Crystal  Space group  System  Functional  Result
Cr3MnSi4  #146  +0.8% equibiaxial strain in (0001)  DFT-LDA  volume 11.5 Å³ per atom
paratellurite (tellurium(IV) oxide)  -  -  DFT (PBEsol)  mean electron mass 0.84 electron masses
AuF6MnV  #102  -  DFT (r2SCAN)  largest spin moment on one atom 4.620 μB
Mo2S3Se  #164  -  PBE+D3(BJ)  calculated smallest direct gap 1.582 eV